Computed values

crystal; symmetry; case; theory; remark; result
magnesium chromium fluoride (MgCrF₆); R3̄; -; SCAN+rVV10; -; largest spin moment on one atom 1.901 μB
intermetallic Ta₂W₃; P4/mmm; (1 0 1) face, 12.5 Å thick film; r2SCAN; -; surface energy 3.84 J/m²
potassium zirconium telluride (KZrTe₂); R3m; (112̄0) face, 4.1 Å thick film; PBEsol; doubtful: the cell's symmetry or starting geometry may have kept it from a lower structure; work function 3.29 eV
niobium boride (Nb₃B₂); P4/mbm; Ga_Nb center (12-fold site), 1-in-18 replacement; r2SCAN+SOC; doubtful: it includes the strain energy of another functional's geometry; substitution energy 0.76 eV